crystal, space group, system, theory, result
TiNbF6, I4/mmm, -, r2SCAN+U shifted to the HSE06 gap, refractive index in the long-wavelength limit 1.92; high-frequency dielectric constant 3.67; refractive index at a wavelength of 589 nm 3.66; direct-transition absorption onset at α = 1 × 10⁴ cm⁻¹ 2.14 eV; calculated E_onset − Eg 0.08 eV; direct-transition absorption onset at α = 10 × 10⁴ cm⁻¹ 2.16 eV
NpHS, P-6m2, -, r²SCAN, effective mass of electrons in the (001) plane 0.59 m0; electron effective mass along the c axis 0.18 m0
RbCr2SnO8, C2/m, tin-119 Mössbauer spectra, r²SCAN, Sn Mössbauer shift δ (w.r.t. CaSnO3 or SnO2) 0.14 mm/s; quadrupole splitting ΔEQ of Sn -0.13 mm/s; Sn-site Vzz 1.40 ×10²¹ V/m²; electric field gradient asymmetry η at the tin nucleus 0.90
C18H14N2O2S2, P21/c, -, r2SCAN+rVV10, shortest C–H bond length 1.08 Å; shortest C–N bond length 1.32 Å; shortest C–O bond length 1.35 Å; minimum C–C interatomic distance 1.38 Å; shortest C–S bond length 1.72 Å
Cs3RbOs2O8, P-3m1, -, HSE06, maximum magnitude of the atomic-sphere moment μ(Os) 0.69 Bohr magnetons; maximum magnitude of the atomic-sphere moment μ(O) 0.17 Bohr magnetons
LiNp4O12, P-1, -, r2SCAN+U, hull distance 28 meV/atom; density 7.25 g/cm3
RbK3Cr2O8, P-3m1, -, r²SCAN, magnitude of CQ(Cr) 2.61 MHz; highest nuclear quadrupole resonance frequency of chromium 1.31 MHz
InNbS2, P-6m2, -, r²SCAN, unscreened Drude plasma energy 2.33 eV; minimum unscreened plasma energy over polarizations 2.12 eV; energy of the lowest plasmon mode 19.51 eV; percentage of solar radiation absorbed by an opaque slab 56 %; light transmittance τv of a 10 nm layer 32 %; energy width ΔE of the hyperbolic window 0.00 eV
MgScZr2N4, Imma, -, r²SCAN, heat of formation -1.84 eV atom⁻¹
PbIn2F4, I4/mmm, -, HSE06, calculated minimum vertical gap between the valence and conduction bands 2.58 eV; calculated fundamental gap including spin–orbit effects 1.15 eV; calculated min. direct gap (incl. SOC) 2.53 eV
BiCuPdS3, P212121, -, r²SCAN, CBM effective mass 0.65 m0
CsLi3Cl4, Cmcm, -, r²SCAN, shortest Li–Cl bond length 2.37 Å; shortest Cs–Cl bond length 3.45 Å